amorphous InGaZnO4 generated with a cooling rate of 3 K/ps, O atom (neighbours Ga at 1.80 Å (which has 3 O), Ga at 1.87 Å (4 O), In at 2.37 Å (5 O); 2.24 Å from the defect) at an O vacancy (charge +1; the missing O was bonded to 2 In, 1 Ga and 1 Zn; nearest metals Ga at 1.6 Å, Zn at 2.0 Å, In at 2.1 Å, In at 2.5 Å and Zn at 3.3 Å) / LAK on r2SCAN geometries (remark: a learned potential made the glass; this form is never the stable one in HSE06) / integrated s spin density within the atom's PAW sphere 0.005 electrons / p spin population ρ_p inside the atom's PAW sphere 0.061 electrons